DFT results

We ran DFT-r2SCAN on an In atom (bonded to 5 O; to 6 O without the defect; 2.87 Å from the defect) at an O vacancy with one H 4.1 Å away (charge -1; as H on metal; the missing O was bonded to 1 In and 2 Ga; the metals nearest to the vacant site are In at 1.6 Å, In at 1.6 Å, In at 2.9 Å, In at 3.2 Å and Ga at 3.5 Å) in amorphous In-Ga oxide (In:Ga = 2:1) (remark: such values missed their lab check, which had only other elements; a learned potential made the glass; metals trap two of the electrons, and in HSE06 such forms are almost never as stable as charge +1) and found that its quadrupole coupling C_Q of ¹¹⁵In is 294 MHz and its field-gradient asymmetry η is 0.61.